DFT results

amorphous In-Ga-Zn-O (In:Ga:Zn = 1:3:6), O atom (bonded to 2 Ga and 1 Zn; 3.69 Å from the defect) at an O vacancy holding two H (charge +2; as one H on metal and a hydroxyl; the missing O was bonded to 4 Zn; nearest metals Zn at 1.8 Å, Zn at 2.1 Å, Zn at 2.7 Å, Zn at 2.9 Å and Ga at 3.5 Å) by LAK on r²SCAN geometries (remark: such values missed their lab check; a learned potential made the glass) → electric quadrupole coupling constant C_Q of the O-17 nucleus 4.79 MHz